First-principles data

Q: What does r2SCAN+U give for CrRhO4 [Cmmm]?
A: The optical absorption per unit volume of a small spherical particle in water between 400 and 700 nm is 10 μm²/μm³ and the optical absorption per unit volume of a small spherical particle in water between 700 and 1350 nm is 13 μm²/μm³.

Q: What does DFT-r2SCAN give for Ti2NbC2 [C2/c]?
A: The optical absorption per unit volume of a small spherical particle in water between 400 and 700 nm is 15 μm²/μm³ and the optical absorption per unit volume of a small spherical particle in water between 700 and 1350 nm is 5.8 μm²/μm³.

Task: estimate the DFT-r2SCAN result for LiNb2O5 [Cmcm].
Answer: optical absorption per unit volume of a small spherical particle in water between 400 and 700 nm 4.6 μm²/μm³ and optical absorption per unit volume of a small spherical particle in water between 700 and 1350 nm 25 μm²/μm³

Task: estimate the DFT-r2SCAN result for Sr2Pd4Ge3Bi [P-4m2].
Answer: optical absorption per unit volume of a small spherical particle in water between 400 and 700 nm 34 μm²/μm³ and optical absorption per unit volume of a small spherical particle in water between 700 and 1350 nm 4.4 μm²/μm³

Task: estimate the DFT-r2SCAN result for HfTiCu3 [P4/nmm].
Answer: optical absorption per unit volume of a small spherical particle in water between 400 and 700 nm 14 μm²/μm³ and optical absorption per unit volume of a small spherical particle in water between 700 and 1350 nm 4.5 μm²/μm³

Q: What does DFT-r2SCAN give for Sr2Au3Al6 [P-62m]?
A: The optical absorption per unit volume of a small spherical particle in water between 400 and 700 nm is 19 μm²/μm³ and the optical absorption per unit volume of a small spherical particle in water between 700 and 1350 nm is 4.2 μm²/μm³.

Task: estimate the DFT-r2SCAN result for MoNi9Ga2 [P4/mmm].
Answer: optical absorption per unit volume of a small spherical particle in water between 400 and 700 nm 12 μm²/μm³ and optical absorption per unit volume of a small spherical particle in water between 700 and 1350 nm 2.5 μm²/μm³

Task: estimate the DFT-r2SCAN result for TaCrB2 [Amm2].
Answer: optical absorption per unit volume of a small spherical particle in water between 400 and 700 nm 13 μm²/μm³ and optical absorption per unit volume of a small spherical particle in water between 700 and 1350 nm 5.3 μm²/μm³

Task: estimate the DFT-r2SCAN result for Mg5TiPt6 [Immm].
Answer: optical absorption per unit volume of a small spherical particle in water between 400 and 700 nm 16 μm²/μm³ and optical absorption per unit volume of a small spherical particle in water between 700 and 1350 nm 3.9 μm²/μm³

Task: estimate the DFT-r2SCAN result for La3In2Ga4 [C2/m].
Answer: optical absorption per unit volume of a small spherical particle in water between 400 and 700 nm 14 μm²/μm³ and optical absorption per unit volume of a small spherical particle in water between 700 and 1350 nm 5.2 μm²/μm³

Q: What does DFT-r2SCAN give for Ag2InAl2 [P4/mbm]?
A: The optical absorption per unit volume of a small spherical particle in water between 400 and 700 nm is 7.8 μm²/μm³ and the optical absorption per unit volume of a small spherical particle in water between 700 and 1350 nm is 2.2 μm²/μm³.

Q: What does DFT-r2SCAN give for Hf2CrCo3 [R-3m]?
A: The optical absorption per unit volume of a small spherical particle in water between 400 and 700 nm is 11 μm²/μm³ and the optical absorption per unit volume of a small spherical particle in water between 700 and 1350 nm is 3.8 μm²/μm³.